First-principles data

Q: What does PBEsol on r2SCAN+rVV10 geometries give for perovskite SrHfO3 ((001) film at -3% biaxial strain, space group I4/mcm, pseudocubic axes a ≤ b) (remark: not checked against measurements)?
A: The average a-axis dynamical effective charge of strontium is 2.40 e, the bb component of the Born effective charge tensor averaged over Sr sites is 2.40 e, the mean Z*_cc(Sr) is 2.77 e, the average a-axis dynamical effective charge of hafnium is 5.77 e, the bb component of the Born effective charge tensor averaged over Hf sites is 5.77 e and the mean Z*_cc(Hf) is 5.56 e.

Task: estimate the PBEsol on r2SCAN+rVV10 geometries result for a (111) superlattice composed of the perovskites SrTiO3 and CaZrO3 (3 and 1 cation planes in turn, stress-free, space group R3, pseudocubic axes a ≤ b ≤ c) (remark: not checked against measurements).
Answer: average a-axis dynamical effective charge of strontium 2.51 e, bb component of the Born effective charge tensor averaged over Sr sites 2.51 e, mean Z*_cc(Sr) 2.52 e, average a-axis dynamical effective charge of calcium 2.48 e, bb component of the Born effective charge tensor averaged over Ca sites 2.48 e and mean Z*_cc(Ca) 2.49 e

Q: What does PBEsol on r2SCAN+rVV10 geometries give for perovskite SrTiO3 with 2 substitutional N_O and 1 V_O in 4 formula units (lowest arrangement found, stress-free, space group P1, pseudocubic axes a ≤ b ≤ c) (remark: not checked against measurements)?
A: The average a-axis dynamical effective charge of strontium is 2.46 e, the bb component of the Born effective charge tensor averaged over Sr sites is 2.43 e, the mean Z*_cc(Sr) is 2.61 e, the average a-axis dynamical effective charge of titanium is 6.16 e, the bb component of the Born effective charge tensor averaged over Ti sites is 6.16 e and the mean Z*_cc(Ti) is 5.49 e.

Task: estimate the PBEsol on r2SCAN+rVV10 geometries result for perovskite SrHfO3 with 2 Ga for Hf and 1 O vacancy in 8 formula units (lowest arrangement found, stress-free, space group Amm2, pseudocubic axes a ≤ b ≤ c) (remark: not checked against measurements).
Answer: average a-axis dynamical effective charge of strontium 2.52 e, bb component of the Born effective charge tensor averaged over Sr sites 2.52 e, mean Z*_cc(Sr) 2.52 e, average a-axis dynamical effective charge of hafnium 5.54 e, bb component of the Born effective charge tensor averaged over Hf sites 5.54 e and mean Z*_cc(Hf) 5.69 e

Task: estimate the PBEsol on r2SCAN+rVV10 geometries result for a (111) superlattice composed of the perovskites SrTiO3 and SrSnO3 (2 and 2 cation planes in turn, stress-free, space group Pc, pseudocubic axes a ≤ b ≤ c) (remark: not checked against measurements).
Answer: average a-axis dynamical effective charge of strontium 2.50 e, bb component of the Born effective charge tensor averaged over Sr sites 2.55 e, mean Z*_cc(Sr) 2.55 e, average a-axis dynamical effective charge of titanium 6.42 e, bb component of the Born effective charge tensor averaged over Ti sites 6.43 e and mean Z*_cc(Ti) 6.43 e

Task: estimate the PBEsol on r2SCAN+rVV10 geometries result for Ca-alloyed RP Sr2TiO4 (1 Sr → Ca per 4 f.u.) (stress-free, space group Cm, the ideal Ruddlesden-Popper cell's axes a ≤ b) (remark: not checked against measurements).
Answer: average a-axis dynamical effective charge of strontium 2.37 e, bb component of the Born effective charge tensor averaged over Sr sites 2.37 e, mean Z*_cc(Sr) 2.72 e, average a-axis dynamical effective charge of calcium 2.38 e, bb component of the Born effective charge tensor averaged over Ca sites 2.36 e and mean Z*_cc(Ca) 2.68 e

Q: What does PBEsol on r2SCAN+rVV10 geometries give for RP Sr3Ti2O7 (stress-free, space group I4/mmm, the ideal Ruddlesden-Popper cell's axes a ≤ b) (remark: not checked against measurements)?
A: The average a-axis dynamical effective charge of strontium is 2.44 e, the bb component of the Born effective charge tensor averaged over Sr sites is 2.44 e, the mean Z*_cc(Sr) is 2.68 e, the average a-axis dynamical effective charge of titanium is 7.08 e, the bb component of the Born effective charge tensor averaged over Ti sites is 7.08 e and the mean Z*_cc(Ti) is 5.84 e.

Task: estimate the PBEsol on r2SCAN+rVV10 geometries result for perovskite SrHfO3 with 1 Mg for Sr in 8 formula units (stress-free, space group Pm, pseudocubic axes a ≤ b ≤ c) (remark: not checked against measurements).
Answer: average a-axis dynamical effective charge of strontium 2.49 e, bb component of the Born effective charge tensor averaged over Sr sites 2.51 e, mean Z*_cc(Sr) 2.48 e, average a-axis dynamical effective charge of magnesium 2.25 e, bb component of the Born effective charge tensor averaged over Mg sites 1.99 e and mean Z*_cc(Mg) 2.19 e

Task: estimate the PBEsol on r2SCAN+rVV10 geometries result for a (001) superlattice composed of the perovskites SrTiO3 and SrZrO3 (1 and 1 cation planes in turn, stress-free, space group Pc, pseudocubic axes a ≤ b) (remark: not checked against measurements).
Answer: average a-axis dynamical effective charge of strontium 2.50 e, bb component of the Born effective charge tensor averaged over Sr sites 2.50 e, mean Z*_cc(Sr) 2.59 e, average a-axis dynamical effective charge of titanium 6.06 e, bb component of the Born effective charge tensor averaged over Ti sites 6.06 e and mean Z*_cc(Ti) 6.20 e

Task: estimate the PBEsol on r2SCAN+rVV10 geometries result for the perovskite modification of SrTiO3 ((110) film clamped to the lattice of SrVO3, space group Imm2, pseudocubic axes a ≤ b) (remark: not checked against measurements).
Answer: average a-axis dynamical effective charge of strontium 2.55 e, bb component of the Born effective charge tensor averaged over Sr sites 2.55 e, mean Z*_cc(Sr) 2.51 e, average a-axis dynamical effective charge of titanium 7.20 e, bb component of the Born effective charge tensor averaged over Ti sites 7.20 e and mean Z*_cc(Ti) 7.38 e

Task: estimate the PBEsol on r2SCAN+rVV10 geometries result for the perovskite modification of SrZrO3 ((001) film at +1% biaxial strain, space group Pnma, pseudocubic axes a ≤ b) (remark: not checked against measurements).
Answer: average a-axis dynamical effective charge of strontium 2.52 e, bb component of the Born effective charge tensor averaged over Sr sites 2.52 e, mean Z*_cc(Sr) 2.43 e, average a-axis dynamical effective charge of zirconium 5.91 e, bb component of the Born effective charge tensor averaged over Zr sites 5.91 e and mean Z*_cc(Zr) 6.00 e

Task: estimate the PBEsol on r2SCAN+rVV10 geometries result for the 8-formula-unit perovskite SrTiO3 cell containing 2 Y in place of Ti and 1 vacant O site (lowest arrangement found, stress-free, space group P1, pseudocubic axes a ≤ b ≤ c) (remark: not checked against measurements).
Answer: average a-axis dynamical effective charge of strontium 2.48 e, bb component of the Born effective charge tensor averaged over Sr sites 2.56 e, mean Z*_cc(Sr) 2.56 e, average a-axis dynamical effective charge of titanium 5.47 e, bb component of the Born effective charge tensor averaged over Ti sites 5.69 e and mean Z*_cc(Ti) 4.88 e